4H-silicon carbide, Rh-on-Si substitution, 4H polytype, charge 0, spin 1/2, on the hexagonal site of Si, about Cs symmetry, nucleus: Si with 4 C at 1.86 to 1.88 Å, 3.12 Å from the atom with the most spin
functional: HSE06
remark: the isotropic part lacks core polarization
eigenvalue of A(²⁹Si) closest to zero: -16.4 MHz
intermediate-magnitude principal value of the ²⁹Si hyperfine tensor: -17.2 MHz
²⁹Si A-tensor eigenvalue of greatest magnitude: -21.4 MHz